Computed values

Li7CdMn6S7Br7 in R3
functional: r²SCAN+U+rVV10
pitch length of the magnetic spiral: 15 angstrom
angle away from parallel or antiparallel alignment for the spiral's nearest rotating spins: 90 °
spin-spiral twist rate q: 235 ° per nm